amorphous InGaZnO4 of low density (5.24 g/cm³), Ga atom (bonded to 4 O at 1.78 to 1.93 Å), defect-free, quenched sample 8 / r2SCAN with semicore states (remark: such values missed their lab check; a learned potential made the glass) / quadrupole coupling C_Q of ⁷¹Ga -34.1 MHz